First-principles data

crystal	space group	system	theory	remark	result	expt.
orthorhombic W3MoRu2	Amm2, orthorhombic	-	LDA (VWN)	-	near-Fermi-level density of states (DOS, window half-width ≈ 0.2 eV) 0.824 states/eV per atom	-
rhombohedral Hg2STe	R3m, rhombohedral	[11-20] axis strained uniaxially by +0.75%	SevenNet-0 (machine-learned potential)	-	volume per atom 32.0 Å3/atom	-
trigonal PtNi3Cu2Al4	P3m1, trigonal	-	EAM (force field)	without LO-TO splitting	maximum zone-center phonon frequency (no LO-TO splitting) 337 cm^-1	-
hexagonal YNbInC	P63mc, hexagonal	-	PBE	-	density 6.828 g/cm^3; mean nearest-neighbor separation 2.492 angstrom; a 3.353 angstrom; cell length c 15.42 angstrom; mean Y-site bond distance (CN = 3) 2.450 angstrom	-
trigonal Si5Ge11	P3m1, trigonal	-	PBEsol	doubtful: the gap is so narrow that the bands may be crossed or inverted	calculated minimum direct energy gap 0.082 eV	-
rhombohedral SbAs	R3m, rhombohedral	-	PBEsol	without LO-TO splitting	maximum zone-center phonon frequency (no LO-TO splitting) 171 cm^-1	-
orthorhombic K2Te3	Pnma, orthorhombic	under +3.6% shear between [010] and [001]	PBE0	-	calculated minimum direct energy gap 2.266 eV	-
orthorhombic HfTiN2	Pmmn, orthorhombic	-3% isotropic strain within the (001) plane	r2SCAN	-	near-Fermi-level density of states (DOS, window half-width ≈ 0.2 eV) 0.339 states/eV per atom; strain-induced change in total energy 36.19 meV atom⁻¹; ⟨σ∥⟩ (tension positive) -18.80 GPa	-
α-SnSe	-	-1.2% isotropic strain within the (100) plane	LDA	-	calculated band-gap energy 0.21 eV	unstrained SnSe (orthorhombic, Pnma): band gap = 0.9 eV
CoFe	R-3m	-	PBEsol	-	near-Fermi-level density of states (DOS, window half-width ≈ 0.2 eV) 1.389 states/eV per atom; average Fermi velocity 2.677 10⁵ m/s; spin polarization P close to the Fermi level -18.40 %; maximum local spin moment 2.251 μB	CoFe (ordered CsCl type, Pm-3m): ordered moment = 3.05 μB (for Fe, approximate)
trigonal La3YO6	P3m1, trigonal	-	PBE0	-	calculated band-gap energy 6.21 eV	-
cubic TiPtSi	F-43m, cubic	-	r2SCAN	without LO-TO splitting	maximum zone-center phonon frequency (no LO-TO splitting) 294 cm^-1	-